Computed values

## ZB GaAs, S_As–V_Ga center, minimum-energy configuration at every charge state
HSE06 hybrid DFT results
remark: it may have changed its form
E_f(ε) − E_f(0) for charge state q = -1 with E_F at the VBM, biaxial strain ε = -2% in the (001) plane, most favorable orientation: -368 meV